First-principles data

At the hybrid DFT (HSE06) level, RbTl3I4 (space group Cmmm) shows a V/N of 47 Å3/atom.